Within rev-vdW-DF2, hcp Pd (biaxially strained by +2% in the (10-10) plane, cell otherwise fixed) is found to have an average DOS within approximately ±0.2 eV of the Fermi level of 2.452 states/eV per atom, a ΔE vs. the undeformed cell of 14.22 meV per atom and a mean biaxial stress (tension positive) of 6.919 GPa.